r2SCAN gives BaSrAl4O8 (P1) (remark: doubtful: the cell and its end members may not have kept one structure) an energy of mixing from SrAl2O4 and BaAl2O4 in the C2 structure of 6.358 meV/atom.